Zr2InN (P63/mmc) / PBEsol / calculated electronic band gap: 0.00 eV
SbSe2, neutral vacancy on the Se sublattice in a sheet, 48-atom supercell / r²SCAN / height difference Δz between the highest and lowest atoms: 3.616 Å / mean outward NN displacement Δr around the defect: 0.041 Å / largest host-atom relaxation distance: 0.295 Å